DFT results

## F<sub>6</sub>MgZn<sub>2</sub> [P-31m], free holes
HSE06 + SOC results
highest power factor normalised by the relaxation time at 300 K: 18 ×10¹⁰ W/(m K² s)
highest power factor normalised by the relaxation time at 600 K: 32 ×10¹⁰ W/(m K² s)
highest power factor normalised by the relaxation time at 900 K: 37 ×10¹⁰ W/(m K² s)